formula; system; theory; remark; result
α-cristobalite SiO2(101) with 4.9 single silanols per nm²; "reaction Hf-O-H* + Zr(NMe2)4 → Hf-O-Zr(NMe2)3* + HNMe2 (next cycle's ligand exchange; following O-H* + HfCl4 → O-HfCl3* + HCl and then O-HfCl3* + H2O → O-HfCl2(OH)* + HCl and then O-HfCl2(OH)* + H2O → O-HfCl(OH)2* + HCl and then O-HfCl(OH)2* + H2O → O-Hf(OH)3* + HCl; the grafted Hf is bonded to one O and one OH of the surface), 1.63 nm² cell"; transition-state theory on HSE06-D3(BJ)//r2SCAN+rVV10; "r2SCAN+rVV10 missed its lab check on barriers; the products lie above the transition state"; "log₁₀ of the first-order rate constant for reaction from the adsorbed state, in s⁻¹, at 100 °C 10.8; log₁₀ of the first-order rate constant for reaction from the adsorbed state, in s⁻¹, at 200 °C 11.2; log₁₀ of the first-order rate constant for reaction from the adsorbed state, in s⁻¹, at 300 °C 11.4; log₁₀ of the first-order rate constant for reaction from the adsorbed state, in s⁻¹, at 400 °C 11.6"
otherwise H-covered Si(001)-2×1, with its top two layers of Ge; "reaction Cl* + H* → HCl(g) (recombinative desorption; both atoms leave one Ge atom) with both atoms from the first of two neighbouring top atoms that aren't dimerised (GeH-Cl and GeH-H), surface cell area 2.36 nm²"; transition-state theory on r2SCAN+rVV10; this method missed its lab check on barriers; "common logarithm of the reaction rate constant over the barrier (s⁻¹) at T = 400 °C 0.5; common logarithm of the reaction rate constant over the barrier (s⁻¹) at T = 600 °C 3.6; common logarithm of the reaction rate constant over the barrier (s⁻¹) at T = 800 °C 5.5; common logarithm of the reaction rate constant over the barrier (s⁻¹) at T = 1000 °C 6.8"
bare W(110); reaction Ti(NMe2)4 → Ti(NMe2)3* + NMe2* (dissociative adsorption), 1.13 nm² cell; transition-state theory on r2SCAN+rVV10; this method missed its lab check on barriers; "log₁₀ of the first-order rate constant for reaction from the adsorbed state, in s⁻¹, at 100 °C 5.7; log₁₀ of the first-order rate constant for reaction from the adsorbed state, in s⁻¹, at 200 °C 7.3; log₁₀ of the first-order rate constant for reaction from the adsorbed state, in s⁻¹, at 300 °C 8.4; log₁₀ of the first-order rate constant for reaction from the adsorbed state, in s⁻¹, at 400 °C 9.1"
otherwise hydrogen-covered germanium (001)-(2×1) surface; reaction H2S(g) → SH* + H* (dissociative adsorption) at the two atoms of one dimer (bare Ge and bare Ge), surface cell area 2.56 nm²; transition-state theory on r2SCAN+rVV10; this method missed its lab check on barriers; "log₁₀ of the first-order rate constant for reaction from the adsorbed state, in s⁻¹, at 300 °C 10.9; log₁₀ of the first-order rate constant for reaction from the adsorbed state, in s⁻¹, at 400 °C 11.1; log₁₀ of the first-order rate constant for reaction from the adsorbed state, in s⁻¹, at 500 °C 11.2"
H/Si(001)-(2×1) with one subsurface C atom under the active site; "reaction BH3(g) + H* → BH2* + H2(g) (exchange with a surface group; the two bonds swap partners) at a surface Si atom, surface cell area 2.36 nm²"; transition-state theory on r2SCAN+rVV10; "not checked against measurements; a barrierless path may exist; a higher saddle may lie on the way; the saddle covers only a later part of the step; the saddle may be that of another motion"; lg(k/s⁻¹), path start → TS, at 400 °C 12.0
H-covered Si(001)-2×1; "reaction Si3H8(g) + H* → SiH3* + Si2H6(g) (exchange with a surface group; the molecule's Si atom gives one of its own H atoms to the leaving group, and takes the surface's) at a surface Si atom, 2.36 nm² cell"; transition-state theory on HSE06-D3(BJ)//r2SCAN+rVV10; not checked against measurements; "log₁₀ of the first-order rate constant for reaction from the adsorbed state, in s⁻¹, at 800 °C 4.2; log₁₀ of the first-order rate constant for reaction from the adsorbed state, in s⁻¹, at 1000 °C 5.5"
clean GaN(000-1)-2×2 with Ga adatoms; "reaction AlCl3(g) → AlCl2* + Cl* (dissociative adsorption; AlCl2 goes to the N rest atom and Cl to the Ga adatom) at an adatom and the nearest rest atom (bare Ga and bare N), 1.05 nm² cell"; transition-state theory on r2SCAN+rVV10; this method missed its lab check on barriers; "log₁₀ of the first-order rate constant for reaction from the adsorbed state, in s⁻¹, at 700 °C 10.0; log₁₀ of the first-order rate constant for reaction from the adsorbed state, in s⁻¹, at 900 °C 10.6; log₁₀ of the first-order rate constant for reaction from the adsorbed state, in s⁻¹, at 1100 °C 11.0"
pristine Mo(110) surface; "reaction Et* → CH2=CH2* + H* (ligand's decomposition on a metal; following C2H6 → Et* + H), surface cell area 1.12 nm²"; transition-state theory on r2SCAN+rVV10; -; "common logarithm of the reaction rate constant over the barrier (s⁻¹) at T = 100 °C 10.3; common logarithm of the reaction rate constant over the barrier (s⁻¹) at T = 200 °C 10.9; common logarithm of the reaction rate constant over the barrier (s⁻¹) at T = 300 °C 11.3; common logarithm of the reaction rate constant over the barrier (s⁻¹) at T = 400 °C 11.6"
(0001) surface of β-Si₃N₄ covered by 6.0 NH₂ and 6.0 NH per nm²; reaction N-H* + ZrCp(NMe2)3 → N-Zr(C5H5)(NMe2)2* + HNMe2 (first ligand exchange), surface cell area 1.50 nm²; transition-state theory on ωB97M-V//r2SCAN+rVV10; r2SCAN+rVV10 missed its lab check on barriers; "log₁₀ of the first-order rate constant for reaction from the adsorbed state, in s⁻¹, at 100 °C -1.4; log₁₀ of the first-order rate constant for reaction from the adsorbed state, in s⁻¹, at 200 °C 1.5; log₁₀ of the first-order rate constant for reaction from the adsorbed state, in s⁻¹, at 300 °C 3.5; log₁₀ of the first-order rate constant for reaction from the adsorbed state, in s⁻¹, at 400 °C 4.8"
clean AlN(112̄0) surface; reaction In (adatom) + Al (top layer) → In (top layer) + Al (adatom) (an adatom's exchange into the top layer), surface cell area 1.07 nm²; transition-state theory on rev-vdW-DF2//r2SCAN+rVV10; not checked against measurements; "log10 k_int (k_int in s⁻¹, from an intermediate) at 1100 °C 1.4; log10 k_int (k_int in s⁻¹, from an intermediate) at 1350 °C 3.2; log10 k_int (k_int in s⁻¹, from an intermediate) at 1600 °C 4.5"
α-AlF3(01-12) with one added AlF3 unit; ligand transfer F* + Si(CH3)4 → CH3* + SiF(CH3)3, which hands CH3 to the added Al atom (originally bonded to 5 F), 1.92 nm² cell; transition-state theory on HSE06-D3(BJ)//r2SCAN+rVV10; "r2SCAN+rVV10 missed its lab check on barriers; a higher saddle may lie on the way; the barrier may be largely the molecule's release from another site"; "log10 of the first-order rate constant in s⁻¹ for reaction of the adsorbed reactant at 150 °C -4.8; log10 of the first-order rate constant in s⁻¹ for reaction of the adsorbed reactant at 250 °C -1.3; log10 of the first-order rate constant in s⁻¹ for reaction of the adsorbed reactant at 350 °C 1.1"
amorphous InGaZnO₄ with a surface OH concentration of 6.9 per nm²; reaction O-H* + MoO2Cl2 → O-MoO2Cl* + HCl (first ligand exchange), surface cell area 1.16 nm²; transition-state theory on ωB97M-V//r2SCAN+rVV10; "r2SCAN+rVV10 missed its lab check on barriers; one patch of a glass that a learned potential made; the products lie above the transition state"; "log₁₀ of the first-order rate constant for reaction from the adsorbed state, in s⁻¹, at 100 °C 1.5; log₁₀ of the first-order rate constant for reaction from the adsorbed state, in s⁻¹, at 200 °C 3.8; log₁₀ of the first-order rate constant for reaction from the adsorbed state, in s⁻¹, at 300 °C 5.4; log₁₀ of the first-order rate constant for reaction from the adsorbed state, in s⁻¹, at 400 °C 6.5"
bare AlN(10-10); reaction Hf(NMe2)4 → Hf(NMe2)3* + NMe2* (dissociative adsorption), 0.93 nm² cell; transition-state theory on r2SCAN+rVV10; "this method missed its lab check on barriers; a barrierless path may exist; a higher saddle may lie on the way; a lower path may exist; crowded by its periodic images; the saddle covers only a later part of the step"; "lg(k/s⁻¹), path start → TS, at 100 °C 9.3; lg(k/s⁻¹), path start → TS, at 200 °C 10.1; lg(k/s⁻¹), path start → TS, at 300 °C 10.6; lg(k/s⁻¹), path start → TS, at 400 °C 11.0"
bare Rh(111); "reaction OMe* + H* → MeOH (ligand's removal by adsorbed hydrogen; following MeOH → OMe* + H*), 0.99 nm² cell"; transition-state theory on r2SCAN+rVV10; "not checked against measurements; r2SCAN+rVV10's magnetism here may be an artefact"; "common logarithm of the reaction rate constant over the barrier (s⁻¹) at T = 100 °C -0.4; common logarithm of the reaction rate constant over the barrier (s⁻¹) at T = 200 °C 2.5; common logarithm of the reaction rate constant over the barrier (s⁻¹) at T = 300 °C 4.4; common logarithm of the reaction rate constant over the barrier (s⁻¹) at T = 400 °C 5.8"
α-phase Al₂O₃(0001) surface after hydroxylation, with an areal density of bridging OH of 15.3 nm⁻²; reaction OH* + aniline → NHPh* + H2O (surface group's replacement), surface cell area 1.37 nm²; transition-state theory on r2SCAN+rVV10; "not checked against measurements; a higher saddle may lie on the way; a lower path may exist; the product isn't quite the equation's; the products lie above the transition state"; "log₁₀ of the first-order rate constant for reaction from the adsorbed state, in s⁻¹, at 100 °C -24.2; log₁₀ of the first-order rate constant for reaction from the adsorbed state, in s⁻¹, at 200 °C -16.3; log₁₀ of the first-order rate constant for reaction from the adsorbed state, in s⁻¹, at 300 °C -11.1; log₁₀ of the first-order rate constant for reaction from the adsorbed state, in s⁻¹, at 400 °C -7.5"
hydrogen-covered Si₀.₇₅Ge₀.₂₅ (001) surface with 2×1 periodicity, apart from the reaction site, with in-plane lattice constrained to silicon (ε = −1.0%); reaction Si2H6(g) → SiH3* + SiH3* (dissociative adsorption) at the two atoms of one dimer (bare Si and bare Si), surface cell area 2.36 nm²; transition-state theory on HSE06-D3(BJ)//r2SCAN+rVV10; "r2SCAN+rVV10 missed its lab check on barriers; one random arrangement of the alloy"; "log₁₀ of the first-order rate constant for reaction from the adsorbed state, in s⁻¹, at 800 °C 10.1; log₁₀ of the first-order rate constant for reaction from the adsorbed state, in s⁻¹, at 1000 °C 10.5"
clean Si(001)-2×1 terminated by a monolayer of Ge; reaction Bi (adatom) + Ge (top layer) → Bi (top layer) + Ge (adatom) (an adatom's exchange into the top layer), surface cell area 2.36 nm²; transition-state theory on RPBE//r2SCAN+rVV10; not checked against measurements; "common logarithm of the reaction rate constant over the barrier (s⁻¹) at T = 400 °C 6.9; common logarithm of the reaction rate constant over the barrier (s⁻¹) at T = 600 °C 8.2; common logarithm of the reaction rate constant over the barrier (s⁻¹) at T = 800 °C 9.1; common logarithm of the reaction rate constant over the barrier (s⁻¹) at T = 1000 °C 9.7"
H-passivated Si(001)-2×1, except at the reaction site, with a single subsurface Ga atom just below that site; reaction Si2H6(g) → SiH3* + SiH3* (dissociative adsorption) at the two atoms of one dimer (bare Si and bare Si), surface cell area 2.36 nm²; transition-state theory on rev-vdW-DF2//r2SCAN+rVV10; r2SCAN+rVV10 missed its lab check on barriers; "log₁₀ of the first-order rate constant for reaction from the adsorbed state, in s⁻¹, at 800 °C 10.5; log₁₀ of the first-order rate constant for reaction from the adsorbed state, in s⁻¹, at 1000 °C 10.9"